Calculated properties

Within r²SCAN, an In atom (neighbours O at 2.11, 2.16, 2.22 and 2.27 Å; nearest metal In at 3.14 Å; 2.07 Å from the defect) with the most spin in its sphere at an O vacancy (charge +1; the missing O was bonded to 2 In and 2 Zn; nearest metals In at 2.1 Å, Zn at 2.4 Å, In at 2.4 Å, Zn at 2.8 Å and Zn at 3.8 Å) in InGaZnO4 (amorphous) (remark: a learned potential made the glass; it may ionize in a larger cell; this form is never the stable one in HSE06) is found to have a net s spin on the atom (in its PAW sphere) of 0.133 electrons, a net p spin on the atom (in its PAW sphere) of 0.044 electrons and a net d spin on the atom (in its PAW sphere) of 0.003 electrons.
Within LAK on r2SCAN geometries, a Ga atom (neighbours O at 1.86, 1.91, 1.92, 1.92 and 2.09 Å; nearest metal Ga at 2.85 Å; 3.89 Å from the defect) at an O vacancy (charge +1; the missing O was bonded to 3 Ga; nearest metals Ga at 1.6 Å, Ga at 2.8 Å, Ga at 2.9 Å, Ga at 3.2 Å and Ga at 3.3 Å) in Ga2O3 (amorphous) (remark: a learned potential made the glass; this form is never the stable one in HSE06) is found to have a net s spin on the atom (in its PAW sphere) of 0.001 electrons, a net p spin on the atom (in its PAW sphere) of 0.000 electrons and a net d spin on the atom (in its PAW sphere) of 0.001 electrons.
An In atom (neighbours O at 2.09, 2.10, 2.16, 2.17 and 2.18 Å; H at 2.03 Å; nearest metal Zn at 2.99 Å; 2.03 Å from the defect) at an O vacancy holding two H (charge +1; as two H on metals; the missing O was bonded to 2 In and 2 Zn; nearest metals Zn at 1.8 Å, Zn at 2.4 Å, In at 2.5 Å, In at 2.6 Å and Zn at 2.7 Å) in amorphous In-Zn oxide (In:Zn = 1:3) was studied in r²SCAN (remark: a learned potential made the glass; the structure isn't a minimum in HSE06; this form is never the stable one in HSE06), where its net s spin on the atom (in its PAW sphere) equals -0.003 electrons, its net p spin on the atom (in its PAW sphere) equals 0.008 electrons and its net d spin on the atom (in its PAW sphere) equals 0.017 electrons.
A Zn atom (neighbours O at 1.95, 2.00, 2.07 and 2.14 Å; nearest metal Ga at 2.98 Å; 4.01 Å from the defect) at an O vacancy (charge +1; the missing O was bonded to 2 Ga and 1 Zn; nearest metals Ga at 1.5 Å, Ga at 2.0 Å, Zn at 2.1 Å, Ga at 3.3 Å and Ga at 3.4 Å) in amorphous Ga-Zn oxide (Ga:Zn = 1:1) was studied in r²SCAN (remark: a learned potential made the glass; this form is never the stable one in HSE06), where its net s spin on the atom (in its PAW sphere) equals 0.003 electrons, its net p spin on the atom (in its PAW sphere) equals 0.002 electrons and its net d spin on the atom (in its PAW sphere) equals 0.002 electrons.
An H atom (neighbours Zn at 1.76 Å (which has 4 O); nearest O at 2.31 and 2.54 Å) with the most spin in its sphere at interstitial H (charge 0; as H on metal; nearest metals Zn at 1.8 Å, Zn at 2.4 Å, Zn at 2.4 Å, Zn at 2.7 Å and Zn at 3.1 Å) in amorphous mixed oxide of indium, gallium and zinc in the atomic proportions 1:1:2 was studied in HSE06 on r2SCAN geometries (remark: a learned potential made the glass; this form is never the stable one in HSE06), where its net s spin on the atom (in its PAW sphere) equals 0.273 electrons.
An O atom (neighbours Ga at 1.88 Å (which has 4 O), Ga at 1.93 Å (5 O), Zn at 1.97 Å (3 O); 3.16 Å from the defect) at an O vacancy (charge +1; the missing O was bonded to 4 Zn; nearest metals Zn at 1.7 Å, Zn at 1.7 Å, Zn at 2.2 Å, Zn at 3.2 Å and Zn at 3.3 Å) in Ga-Zn-O in the amorphous phase (Ga:Zn at. ratio 1:2) was studied in r²SCAN (remark: a learned potential made the glass; the structure isn't a minimum in HSE06; this form is never the stable one in HSE06), where its net s spin on the atom (in its PAW sphere) equals 0.005 electrons and its net p spin on the atom (in its PAW sphere) equals 0.038 electrons.
Within r²SCAN, an In atom (neighbours O at 2.03, 2.15, 2.16, 2.16 and 2.30 Å; nearest metal Ga at 3.08 Å; 6.15 Å from the defect) at an O vacancy (charge +1; the missing O was bonded to 3 In and 1 Zn; nearest metals In at 2.3 Å, In at 2.4 Å, Zn at 2.5 Å, In at 2.8 Å and Ga at 3.0 Å) in amorphous In-Ga-Zn oxide (In:Ga:Zn = 2:1:3) (remark: a learned potential made the glass; this form is never the stable one in HSE06) is found to have a net s spin on the atom (in its PAW sphere) of 0.001 electrons, a net p spin on the atom (in its PAW sphere) of -0.001 electrons and a net d spin on the atom (in its PAW sphere) of 0.001 electrons.
A Ga atom (neighbours O at 1.86, 1.88 and 1.88 Å; H at 1.71 Å; nearest metal Ga at 2.74 Å; 1.57 Å from the defect) at an O vacancy holding one H (charge 0; as H on metal; the missing O was bonded to 3 Ga; nearest metals Ga at 1.6 Å, Ga at 1.8 Å, Ga at 2.0 Å, Ga at 3.5 Å and Ga at 3.5 Å) in amorphous Ga-Zn oxide (Ga:Zn = 5:1) was studied in HSE06 on r2SCAN geometries (remark: a learned potential made the glass; the structure isn't a minimum in HSE06; this form is never the stable one in HSE06), where its net s spin on the atom (in its PAW sphere) equals 0.019 electrons, its net p spin on the atom (in its PAW sphere) equals 0.042 electrons and its net d spin on the atom (in its PAW sphere) equals 0.025 electrons.
Within LAK on r2SCAN geometries, an In atom (neighbours O at 2.05, 2.15, 2.15, 2.18 and 2.25 Å; nearest metal Zn at 3.00 Å; 5.08 Å from the defect) at an O vacancy (charge +1; the missing O was bonded to 1 In, 1 Ga and 2 Zn; nearest metals Ga at 1.9 Å, Zn at 2.2 Å, Zn at 2.2 Å, In at 2.9 Å and Ga at 3.2 Å) in amorphous mixed oxide of indium, gallium and zinc in the atomic proportions 4:2:3 (remark: a learned potential made the glass; this form is never the stable one in HSE06) is found to have a net s spin on the atom (in its PAW sphere) of 0.002 electrons, a net p spin on the atom (in its PAW sphere) of 0.001 electrons and a net d spin on the atom (in its PAW sphere) of 0.000 electrons.
Within r²SCAN, a Zn atom (neighbours O at 1.97, 2.03, 2.09 and 2.10 Å; H at 1.70 Å; nearest metal Zn at 2.95 Å; 1.7 Å from the defect) at interstitial H (charge 0; as H on metal; nearest metals Zn at 1.7 Å, In at 2.3 Å, Zn at 2.5 Å, Ga at 2.6 Å and Ga at 3.2 Å) in amorphous mixed oxide of indium, gallium and zinc in the atomic proportions 1:3:6 (remark: a learned potential made the glass; the structure isn't a minimum in HSE06; this form is never the stable one in HSE06) is found to have a net s spin on the atom (in its PAW sphere) of -0.012 electrons, a net p spin on the atom (in its PAW sphere) of 0.006 electrons and a net d spin on the atom (in its PAW sphere) of 0.066 electrons.
Within LAK on r2SCAN geometries, a Zn atom (neighbours O at 1.99, 2.04, 2.08, 2.10 and 2.11 Å; H at 1.85 Å; nearest metal Ga at 2.98 Å; 1.85 Å from the defect) at interstitial H (charge 0; as H on metal; nearest metals Zn at 1.9 Å, Zn at 1.9 Å, In at 2.8 Å, In at 3.0 Å and Ga at 3.2 Å) in amorphous In-Ga-Zn oxide (In:Ga:Zn = 2:3:1) (remark: a learned potential made the glass; this form is never the stable one in HSE06) is found to have a net s spin on the atom (in its PAW sphere) of -0.010 electrons, a net p spin on the atom (in its PAW sphere) of -0.005 electrons and a net d spin on the atom (in its PAW sphere) of 0.083 electrons.
An In atom (neighbours O at 2.08, 2.13 and 2.13 Å; nearest metal Ga at 3.01 Å; 1.65 Å from the defect) with the most spin in its sphere at an O vacancy (charge +1; the missing O was bonded to 2 In, 1 Ga and 1 Zn; nearest metals In at 1.7 Å, Ga at 1.8 Å, Zn at 2.6 Å, In at 2.6 Å and Ga at 3.7 Å) in amorphous mixed oxide of indium, gallium and zinc in the atomic proportions 1:3:2 was studied in r²SCAN (remark: a learned potential made the glass; this form is never the stable one in HSE06), where its net s spin on the atom (in its PAW sphere) equals 0.097 electrons, its net p spin on the atom (in its PAW sphere) equals 0.087 electrons and its net d spin on the atom (in its PAW sphere) equals 0.008 electrons.
Within LAK on r2SCAN geometries, a Ga atom (neighbours O at 1.81, 1.84, 1.86 and 1.89 Å; nearest metal Ga at 3.01 Å; 3.99 Å from the defect) at an O vacancy (charge +1; the missing O was bonded to 3 Ga; nearest metals Ga at 1.7 Å, Ga at 1.9 Å, Ga at 2.6 Å, Ga at 3.4 Å and Zn at 3.4 Å) in amorphous mixed oxide of indium, gallium and zinc in the atomic proportions 1:2:1 (remark: a learned potential made the glass; this form is never the stable one in HSE06) is found to have a net s spin on the atom (in its PAW sphere) of -0.001 electrons, a net p spin on the atom (in its PAW sphere) of -0.001 electrons and a net d spin on the atom (in its PAW sphere) of 0.001 electrons.
Within r²SCAN, an In atom (neighbours O at 2.08, 2.11, 2.12 and 2.18 Å; nearest metal Zn at 2.96 Å; 2.19 Å from the defect) with the most spin in its sphere at an O vacancy holding one H (charge 0; as H on metal; the missing O was bonded to 1 In, 1 Ga and 1 Zn; nearest metals Zn at 1.9 Å, Ga at 1.9 Å, In at 2.2 Å, Ga at 3.3 Å and Ga at 3.8 Å) in amorphous mixed oxide of indium, gallium and zinc in the atomic proportions 3:2:1 (remark: a learned potential made the glass; this form is never the stable one in HSE06) is found to have a net s spin on the atom (in its PAW sphere) of 0.071 electrons, a net p spin on the atom (in its PAW sphere) of 0.057 electrons and a net d spin on the atom (in its PAW sphere) of 0.010 electrons.
A Zn atom (neighbours O at 1.94, 1.95, 1.98 and 2.00 Å; nearest metal Zn at 2.70 Å; 4.2 Å from the defect) at an O vacancy (charge +1; the missing O was bonded to 2 Ga and 1 Zn; nearest metals Ga at 1.4 Å, Ga at 1.7 Å, Zn at 2.6 Å, Zn at 3.1 Å and Zn at 3.2 Å) in Ga-Zn-O in the amorphous phase (Ga:Zn at. ratio 1:5) was studied in LAK on r2SCAN geometries (remark: a learned potential made the glass; the structure isn't a minimum in HSE06; this form is never the stable one in HSE06), where its net s spin on the atom (in its PAW sphere) equals 0.002 electrons, its net p spin on the atom (in its PAW sphere) equals 0.005 electrons and its net d spin on the atom (in its PAW sphere) equals 0.006 electrons.
An O atom (neighbours Zn at 1.88 Å (which has 4 O), Zn at 1.94 Å (4 O), Zn at 2.00 Å (4 O), In at 2.20 Å (6 O); 2.39 Å from the defect) at interstitial H (charge 0; as H on metal; nearest metals Zn at 1.7 Å, In at 2.3 Å, In at 2.5 Å, In at 3.1 Å and Zn at 3.2 Å) in amorphous In-Ga-Zn oxide (In:Ga:Zn = 5:1:6) was studied in r²SCAN (remark: a learned potential made the glass; the structure isn't a minimum in HSE06; this form is never the stable one in HSE06), where its net s spin on the atom (in its PAW sphere) equals 0.004 electrons and its net p spin on the atom (in its PAW sphere) equals 0.092 electrons.
An O atom (neighbours Ga at 1.87 Å (which has 3 O), In at 2.17 Å (6 O), In at 2.21 Å (6 O); 2.49 Å from the defect) at an O vacancy (charge +1; the missing O was bonded to 1 In and 2 Ga; nearest metals Ga at 1.8 Å, Ga at 2.0 Å, In at 2.3 Å, In at 3.3 Å and Ga at 3.5 Å) in amorphous In-Ga oxide (In:Ga = 1:2) was studied in HSE06 on r2SCAN geometries (remark: a learned potential made the glass; it may ionize in a larger cell; this form is never the stable one in HSE06), where its net s spin on the atom (in its PAW sphere) equals 0.010 electrons and its net p spin on the atom (in its PAW sphere) equals 0.067 electrons.
An O atom (neighbours Zn at 2.00 Å (which has 4 O), Zn at 2.04 Å (4 O), In at 2.07 Å (4 O), In at 2.43 Å (5 O); 3.27 Å from the defect) at an O vacancy (charge +1; the missing O was bonded to 2 In and 2 Zn; nearest metals In at 2.1 Å, Zn at 2.2 Å, In at 2.3 Å, Zn at 2.5 Å and Zn at 3.5 Å) in amorphous mixed oxide of indium, gallium and zinc in the atomic proportions 2:1:1 was studied in HSE06 on r2SCAN geometries (remark: a learned potential made the glass; it may ionize in a larger cell; this form is never the stable one in HSE06), where its net s spin on the atom (in its PAW sphere) equals 0.006 electrons and its net p spin on the atom (in its PAW sphere) equals 0.063 electrons.
An In atom (neighbours O at 2.11, 2.12, 2.14, 2.19, 2.24 and 2.38 Å; nearest metal In at 3.13 Å; 4.39 Å from the defect) at an O vacancy holding one H (charge 0; as H on metal; the missing O was bonded to 3 In and 1 Zn; nearest metals In at 1.9 Å, Ga at 1.9 Å, In at 2.5 Å, In at 3.0 Å and Zn at 3.0 Å) in amorphous mixed oxide of indium, gallium and zinc in the atomic proportions 4:1:1 was studied in r²SCAN (remark: a learned potential made the glass; the structure isn't a minimum in HSE06; it may ionize in a larger cell; this form is never the stable one in HSE06), where its net s spin on the atom (in its PAW sphere) equals 0.001 electrons, its net p spin on the atom (in its PAW sphere) equals 0.000 electrons and its net d spin on the atom (in its PAW sphere) equals 0.000 electrons.
A Ga atom (neighbours O at 1.83, 1.84, 1.85 and 1.86 Å; nearest metal Ga at 3.01 Å; 6.86 Å from the defect) at an O vacancy holding one H (charge 0; as H on metal; the missing O was bonded to 1 In and 2 Ga; nearest metals Ga at 1.8 Å, In at 2.1 Å, Ga at 2.7 Å, Ga at 3.5 Å and Ga at 3.6 Å) in In-Ga-O in the amorphous phase (In:Ga at. ratio 1:5) was studied in LAK on r2SCAN geometries (remark: a learned potential made the glass; it may ionize in a larger cell; this form is never the stable one in HSE06), where its net s spin on the atom (in its PAW sphere) equals 0.012 electrons, its net p spin on the atom (in its PAW sphere) equals 0.005 electrons and its net d spin on the atom (in its PAW sphere) equals 0.001 electrons.